harmonic transition-state theory on RPBE//rev-vdW-DF2 predicts that the reaction Ru(EtCp)2* + H* → Ru(EtCp)* + EtCpH* on Al-terminated RuAl(100) precovered with 13.6 H per nm² (1.61 nm² cell, EtCpH: 1-ethylcyclopentadiene) (remark: only an estimate, as no saddle converged; may be too fast, as any rise to the separated fragments isn't counted) has a log10 of the forward rate constant in s⁻¹ at 200 °C, per site at unit coverages of -6.9, a log10 of the forward rate constant in s⁻¹ at 300 °C, per site at unit coverages of -3.6 and a log10 of the forward rate constant in s⁻¹ at 400 °C, per site at unit coverages of -1.3.

harmonic transition-state theory on rev-vdW-DF2 predicts that the reaction Ta(CH3)3Cl2* → Ta(CH2)(CH3)2Cl2* + H* on Al-terminated Al3Ta(110) precovered with 7.2 CH3 per nm² (1.4 nm² cell) (remark: this method missed its lab check on clean surfaces' barriers; the layer has a lower arrangement that the search missed; a lower path may have been missed; may be too fast, as any rise to the separated fragments isn't counted) has a log10 k_fwd (s⁻¹) at 200 °C of -5.2, a log10 k_fwd (s⁻¹) at 300 °C of -2.3, a log10 k_fwd (s⁻¹) at 400 °C of -0.2 and a common logarithm of the reaction probability per surface collision from the gas phase at 300 °C, layer blocking not included of -16.9.

harmonic transition-state theory on optB88-vdW//rev-vdW-DF2 gives fluorine loss from adsorbed TiF3 (TiF3* → TiF2* + F*) on the Si/Ti-terminated C54-TiSi2(131) slab with bulk axes a < b < c (remark: the same calculation in rev-vdW-DF2 missed its lab check on barriers) a log10 k_fwd (s⁻¹) at 200 °C of 1.7, a log10 k_fwd (s⁻¹) at 300 °C of 3.6, a log10 k_fwd (s⁻¹) at 400 °C of 5.0 and a 300 °C reverse rate constant per site at unit coverages, log10(k/s⁻¹) of 3.3.

harmonic transition-state theory on optB88-vdW//rev-vdW-DF2 predicts that loss of one F atom from adsorbed SiFN(CH3)2 to the surface, forming SiN(CH3)2* and F*, on Si-terminated Mo5Si3(110) (remark: the same calculation in rev-vdW-DF2 missed its lab check on barriers) has a log10 k_fwd (s⁻¹) at 200 °C of 5.1, a log10 k_fwd (s⁻¹) at 300 °C of 6.4, a log10 k_fwd (s⁻¹) at 400 °C of 7.4 and a 300 °C reverse rate constant per site at unit coverages, log10(k/s⁻¹) of 8.7.

harmonic transition-state theory on optB88-vdW//rev-vdW-DF2 predicts that the reaction Al(CH3CH(CH2)CH3)3* → Al(CH3CH(CH2)CH3)2* + CH3CH(CH2)CH3* on Al/Sc-terminated Al3Sc(111) precovered with 2.5 CH3CH(CH2)CH3 per nm² (2.03 nm² cell) (remark: the same calculation in rev-vdW-DF2 missed its lab check on clean surfaces' barriers; may be too fast, as any rise to the separated fragments isn't counted) has a log10 k_fwd (s⁻¹) at 200 °C of 7.2, a log10 k_fwd (s⁻¹) at 300 °C of 7.9 and a log10 k_fwd (s⁻¹) at 400 °C of 8.4.

harmonic transition-state theory on r2SCAN+rVV10//rev-vdW-DF2 predicts that the reaction Ru(acac)2(CO)2* + O* → Ru(acac)2(CO)* + CO2* on Ru(10-11) (acac: acetylacetonate) (remark: the same calculation in rev-vdW-DF2 missed its lab check on barriers; the barrier may be far too high, as the path may not begin at the reactant's lowest pose; only an estimate, as no saddle converged) has a log10 of the forward rate constant in s⁻¹ at 200 °C, per site at unit coverages of -7.8, a log10 of the forward rate constant in s⁻¹ at 300 °C, per site at unit coverages of -4.0, a log10 of the forward rate constant in s⁻¹ at 400 °C, per site at unit coverages of -1.3 and a 300 °C reverse rate constant per site at unit coverages, log10(k/s⁻¹) of -0.5.

harmonic transition-state theory on optB88-vdW//rev-vdW-DF2 gives the reaction Ta(CH3O)4(NH3)* → Ta(CH3O)4* + NH3* on N-terminated ε-TaN(10-11) (remark: the same calculation in rev-vdW-DF2 missed its lab check on barriers) a log10 k_fwd (s⁻¹) at 200 °C of 7.9, a log10 k_fwd (s⁻¹) at 300 °C of 9.1, a log10 k_fwd (s⁻¹) at 400 °C of 9.9 and a 300 °C reverse rate constant per site at unit coverages, log10(k/s⁻¹) of -1.4.

harmonic transition-state theory on RPBE//rev-vdW-DF2 gives the reaction CH3CH(CH3)OH* → CH3C(CH3)OH* + H* on Rh(111) precovered with 1.9 (MeCp) per nm² (1.57 nm² cell) (remark: may be too fast, as any rise to the separated fragments isn't counted; the reactant is unbound in this method, so this means little) a log10 k_fwd (s⁻¹) at 200 °C of 2.2, a log10 k_fwd (s⁻¹) at 300 °C of 4.1 and a log10 k_fwd (s⁻¹) at 400 °C of 5.4.

harmonic transition-state theory on r2SCAN+rVV10//rev-vdW-DF2 gives the reaction Hf(CH3O)(MeCp)2(CH3)* → Hf(CH3O)(MeCp)2(CH2)* + H* on Hf/N-terminated HfN(100) (remark: the same calculation in rev-vdW-DF2 missed its lab check on barriers) a log10 k_fwd (s⁻¹) at 200 °C of 2.5, a log10 k_fwd (s⁻¹) at 300 °C of 4.3, a log10 k_fwd (s⁻¹) at 400 °C of 5.6, a 300 °C reverse rate constant per site at unit coverages, log10(k/s⁻¹) of 3.9 and a log10 of the reaction probability per incident gas molecule at 300 °C of 0.0.

harmonic transition-state theory on rev-vdW-DF2 predicts that the reaction AlH(CH3)2* → AlH(CH3)* + CH3* on Al-terminated θ-CuAl2(001) precovered with 6.8 I per nm² (1.46 nm² cell) (remark: this method missed its lab check on clean surfaces' barriers; the surface itself rearranges; an adsorbed state may be short-lived) has a log10 k_fwd (s⁻¹) at 200 °C of 1.9, a log10 k_fwd (s⁻¹) at 300 °C of 3.7 and a log10 k_fwd (s⁻¹) at 400 °C of 4.9.

harmonic transition-state theory on optB88-vdW//rev-vdW-DF2 gives the reaction CHNH* → CH* + NH* on Si-terminated HfSi(210) (axes b < c < a) (remark: the same calculation in rev-vdW-DF2 missed its lab check on barriers) a log10 k_fwd (s⁻¹) at 200 °C of 3.5, a log10 k_fwd (s⁻¹) at 300 °C of 5.3, a log10 k_fwd (s⁻¹) at 400 °C of 6.5 and a 300 °C reverse rate constant per site at unit coverages, log10(k/s⁻¹) of -4.9.

harmonic transition-state theory on RPBE//rev-vdW-DF2 gives the reaction Ir(C2H4)2(acac)* → Ir(CH3C(O)CC(CH3)O)(C2H4)2* + H* on Ir(211) precovered with 2.2 Si per nm² (1.82 nm² cell, acac: acetylacetonate) (remark: an adsorbed state may be short-lived; may be too fast, as any rise to the separated fragments isn't counted) a log10 k_fwd (s⁻¹) at 200 °C of 3.7, a log10 k_fwd (s⁻¹) at 300 °C of 5.3 and a log10 k_fwd (s⁻¹) at 400 °C of 6.5.